MgCaLiPTe (P3m1) by r2SCAN → incompressibility 48 GPa
Sr2GeAs4 (I-42d) by r²SCAN+rVV10 → incompressibility 43 GPa
Mg5Li6Rb4H7F13 (Pmmm) by r²SCAN+rVV10 → incompressibility 62 GPa
OsTaSb3 (P-4c2) by r2SCAN → incompressibility 122 GPa
AgMg2B3 (P-3m1) by r2SCAN → incompressibility 118 GPa
LiHfZrIr2CuSn2 (R3m) by r²SCAN+rVV10 → incompressibility 168 GPa
ZnLiGe (F-43m) by PBEsol → incompressibility 56 GPa
Ti7O9N2 (C2/m) by r2SCAN → incompressibility 202 GPa
MnRhO4 (P21/c) by r²SCAN+U → incompressibility 236 GPa
V3SnO8 (P1) by r²SCAN+U → incompressibility 207 GPa
GaScSrBaO5 (Cc) by r2SCAN → incompressibility 114 GPa
MoNbSi4 (P4/mmm) by r2SCAN → incompressibility 199 GPa